| Crystal | Case | Theory | Remark | kt2 (electromechanical coupling) [%] |
|---|---|---|---|---|
| wurtzite ZnO with Se on 8.33% of the anion sites | stress-free, Zn48O44Se4 cell | r2SCAN+rVV10 | not checked against measurements | 7.3 |